First-principles data

At the HISS level, the Ba-Hg compound Ba2Hg (space group I4/mmm) shows an electronic density of states near the Fermi level (within about 0.2 eV) of 0.916 states/eV per atom and a mean magnitude of the group velocity on the Fermi surface of 4.597 10⁵ m/s.
At the BEEF-vdW level, ε-Cu3Sn (space group Pmmn) (shear strain of +3% between the [010] and [100] directions) shows an electronic density of states near the Fermi level (within about 0.2 eV) of 0.273 states/eV per atom, an E_strain of 2.166 meV/atom and a τ of 1.512 GPa.